DFT results

When decohesion at a (100) layer of arsenic atoms substituting for iron in elemental iron in No. 229 (1 As per 4 primitive in-plane unit cells (planar density 3.22 × 10¹⁴ cm⁻²), electrically neutral cell, fracture plane between layers initially 1.39 Å apart) is calculated with r2SCAN on rescaled PBEsol geometries (remark: the same calculation in PBEsol missed its lab check), the change in relaxed work of separation per As atom (bulk-to-surface segregation energy, negative if embrittling) is -1.30 eV and the relative change in relaxed work of separation with respect to the pure crystal is -13.4 %.